First-principles data

| formula | symmetry | case | method | remark | equilibrium activation energy of diffusion as an interstitial, from its most stable site (Ni-rich) [eV] | equilibrium activation energy of diffusion as an interstitial, from its most stable site (Si-rich) [eV] |
|---|---|---|---|---|---|---|
| NiSi2 | #225 | Na impurity, element-rich limits at μi = μi(pure element) or where a vacancy formation energy reaches zero, other compounds neglected | PBEsol on r2SCAN geometries | not checked against measurements | 4.72 | 4.04 |